Calculated properties

## CdNiF4 (Cmmm)
r2SCAN+U results
hole mass (along a): 1.6 m_e
hole mass (along c): 1.9 m_e
hole mass (along b): 2.7 m_e

## RbTlMoBr6 (P-31c)
r2SCAN+U+rVV10 results
hole mass (in the ab plane): 12 m_e
hole mass (along c): 31 m_e

## Ca3SnTe4 (P4/mmm)
r2SCAN+rVV10 results
hole mass (in the ab plane): 0.076 m_e

## K2BaPuO4 (P2/m)
r²SCAN results
hole mass (at 13° from [10−1]): 9.6 m_e
hole mass (along b): 41 m_e
hole mass (at 13° from [101]): 45 m_e

## IrSbS (Pca21)
r²SCAN results
hole mass (along b): 0.64 m_e
hole mass (along a): 0.68 m_e
hole mass (along c): 0.88 m_e

## sanguite (potassium trichloridocuprate(II)) (P21/c)
r²SCAN results
hole mass (at 20° from [101]): 5.7 m_e
hole mass (along b): 7.2 m_e

## Mg2Ga2Se4S (P-3m1)
r2SCAN+rVV10 results
hole mass (in the ab plane): 1.1 m_e

## BaY2ZnS5 (I4/mcm)
r²SCAN results
hole mass (in the ab plane): 0.84 m_e
hole mass (along c): 0.76 m_e